Calculated properties

At the GW (G₀W₀@r2SCAN) level, Pb₃SSeTe (Imm2, #44) (cell parameters taken from Sn₃SSeTe) shows a calculated E_g (direct) of 0.507 eV.
According to r2SCAN meta-GGA, Pd₂ZrLaGe₂ (P3̄m1, #164) has a mass density of 8.072 g/cc, an average nearest-neighbor distance ⟨d_NN⟩ of 2.716 Å, an a-axis lattice constant of 4.385 Å, a c-axis lattice parameter of 7.268 Å and an average of the 7 shortest interatomic distances from the Pd site of 2.732 Å.
At the DFT (PBEsol) level, RhNi7 (Fm-3m) (-2.4% biaxial strain in the (001) plane) shows a mean density of states in a window of roughly ±0.2 eV centred on E_F of 1.690 states/eV per atom, a spin polarisation of the electronic states near the Fermi level of -59.47 %, a largest on-site spin moment of 0.756 μ_B, a magnetocrystalline anisotropy per atom (positive favours an easy axis over an easy plane) of -0.017 meV per atom, a K_u of -0.255 MJ/m³ and a μ_orb of the most magnetic element of 0.044 μ_B.
At the r2SCAN+rVV10 level, Ca2CrO4 (I4/mmm) (remark: doubtful: it includes the strain energy of another functional's geometry) shows an enthalpy of formation of -2.9 eV/atom.
At the PET-OMat-S (machine-learned potential) level, PbTa₈ (I4/mmm, #139) shows a min. optical phonon freq. at Γ (imag. as negative) of 54.93 1/cm.
According to r2SCAN meta-GGA, In₄Sc₂Ca (I4/mmm, #139) has a mean atomic volume of 25 Å^3/atom.
At the SevenNet-0 (machine-learned potential) level, NbNi2Cu3Al2 (P3m1) shows a shear modulus (VRH average) of 23.76 GPa, a Young's modulus (Voigt–Reuss–Hill average) of 67.69 GPa, a single-crystal elastic constant C11 of 184.8 GPa, a single-crystal elastic constant C12 of 143.7 GPa, a single-crystal elastic constant C13 of 110.7 GPa and a single-crystal elastic constant C33 of 243.4 GPa.
According to WC, BaSbAs₂ (C2/m, #12) (1 GPa) has a mean density of states in a window of roughly ±0.2 eV centred on E_F of 0.113 states/eV per atom.
At the HSE06 hybrid DFT level, hexagonal InNi₃ (uniaxial [0001] strain of -2.4%) (remark: doubtful) shows a mean atomic volume of 13 Å^3/atom.
At the r2SCAN meta-GGA level, MgLaLuO4 (Aem2) shows an enthalpy of formation of -3.5 eV/atom.
According to r2SCAN+rVV10, HfNbPtS6 (P3m1) (-4.5% biaxial strain in the (0001) plane, other dimensions held) has a mean density of states in a window of roughly ±0.2 eV centred on E_F of 0.249 states/eV per atom.
According to vdW-DF2, Zr2MnIn (P4/mmm) has a mean atomic volume of 21 Å^3/atom.
According to PET-OMat-S (machine-learned potential), IrB2 (Pmmn) (remark: without LO-TO splitting) has an ω_max(Γ) of 730 1/cm.
According to HSE06 hybrid DFT, Sr3Y2MoO9 (P-3m1) (on the lattice of Ba3Y2MoO9) has a calculated E_g (direct) of 3.315 eV.
At the PBE0 level, SiF₄ (tetrafluorosilane) (Fdd2, #43) shows a calculated band gap of 10.8 eV.
According to r2SCAN meta-GGA, SrRu2Se6 (P-31m) has a calculated band gap of 0.0 eV.
At the HSE06+D3 level, C₁₆H₁₆N₂S₄ (P1̄, #2) (remark: doubtful) shows a conduction-band effective mass of 3.86 m₀.
At the HSE06 hybrid DFT level, Pd₁₈Ta₂Cd₃Zn (I4mm, #107) shows an enthalpy of formation of -0.5 eV/atom.
At the DFT-LDA level, LiLuS2 (R-3m) (-3% biaxial strain in the (0001) plane) shows a hole effective mass (harmonic mean over directions) of 0.484 m₀, a total energy per atom referenced to zero strain of 17.88 meV per atom and an average of the two in-plane principal stresses (tension taken as positive) of -5.167 GPa.
At the rVV10 level, Ta2Sn2S7Se (P3m1) shows a mean density of states in a window of roughly ±0.4 eV centred on E_F of 0.349 states/eV per atom, a shear modulus (VRH average) of 24.04 GPa, a Young's modulus (Voigt–Reuss–Hill average) of 60.39 GPa, a single-crystal elastic constant C11 of 129.5 GPa, a single-crystal elastic constant C12 of 36.10 GPa and a single-crystal elastic constant C13 of 14.84 GPa.
According to MACE-MPA-0 (machine-learned potential), Al₃InBAs₅ (Cm, #8) (remark: without LO-TO splitting) has an ω_max(Γ) of 436 1/cm.
According to rVV10, C20H12Br2N4O4 (Cc) has an enthalpy of formation of -0.2 eV/atom.
According to DFT (PBEsol), AuScHg (P6̄2m, #189) has a mean atomic volume of 19 Å^3/atom.
According to DFT (PBEsol), BeSn2ZnTe4 (C2/m) has a shortest center-to-vertex distance in the Be coordination polyhedron of 2.703 Å and a d_max from Be to its first coordination shell of 2.739 Å.